(101) surface of α-cristobalite SiO₂ with 4.9 Q³ silanols/nm², band of the Si-O stretch of OH bonded to Hf and Si (one mode per cell) at the reacting site after the step Hf-O-H* + AlMe3 → Hf-O-AlMe2* + CH4 (earlier: HfCl4 binds at O-H and loses Cl as HCl, then H2O replaces the grafted group's Cl with OH, releasing HCl (three times)), 1.6 nm² per periodic cell; DFT (PBEsol) (remark: such values missed their lab check in r2SCAN+rVV10; the product may have lower forms); harmonic wavenumber: 804 cm^-1